According to WC, Ba1 Pt2 Zn2 (space group I4/mmm) (+3.38% shear, axes [100] and [001]) has a density of states within about 0.2 eV of the Fermi energy of 0.377 states/eV per atom.